DFT results

When one Al adatom at the triangular-microfaceted B step of the Hf(0001) surface is calculated with transition-state theory on PBEsol (remark: the same calculation in r2SCAN+rVV10 missed its lab check on barriers; the prefactor is assumed, and may be tenfold off), the rate per path of descending the step by exchange (25 °C) is 1.2e+10 s⁻¹, the rate per path of descending the step by exchange (100 °C) is 4e+10 s⁻¹ and the rate per path of descending the step by exchange (250 °C) is 1.6e+11 s⁻¹. When one Bi adatom at the triangular-microfaceted B step of the Pd(111) surface is calculated with transition-state theory on r²SCAN+rVV10 with PBEsol's prefactor (remark: this method missed its lab check on barriers; the slab's magnetism may be an artefact; the prefactor is assumed, and may be tenfold off), the rate per path of descending the step by exchange (25 °C) is 3e+09 s⁻¹, the rate per path of descending the step by exchange (100 °C) is 1e+10 s⁻¹ and the rate per path of descending the step by exchange (250 °C) is 4.3e+10 s⁻¹. We ran transition-state theory on r²SCAN+rVV10 with PBEsol's prefactor on one Hf adatom at the triangular-microfaceted B step of the Pt(111) surface (remark: this method missed its lab check on barriers; the adatom is metastable, as it's lower once it enters or rearranges the surface; the slab's magnetism may be an artefact; the prefactor is assumed, and may be tenfold off; only a scale, as the barrier is under 3 kT) and found that its rate per path of descending the step by exchange (25 °C) is 3.2e+11 s⁻¹, its rate per path of descending the step by exchange (100 °C) is 4.7e+11 s⁻¹, its rate per path of descending the step by exchange (250 °C) is 7.3e+11 s⁻¹ and its rate per path of descending the step by exchange (400 °C) is 9.4e+11 s⁻¹. We ran transition-state theory on PBEsol on the isolated Nb adatom on Ru(0001) at an A step (square microfacet) (remark: the same calculation in r2SCAN+rVV10 missed its lab check on barriers; the prefactor is assumed, and may be tenfold off) and found that its rate per path of descending the step by exchange (25 °C) is 6e+06 s⁻¹, its rate per path of descending the step by exchange (100 °C) is 8.2e+07 s⁻¹, its rate per path of descending the step by exchange (250 °C) is 1.6e+09 s⁻¹ and its rate per path of descending the step by exchange (400 °C) is 8.5e+09 s⁻¹.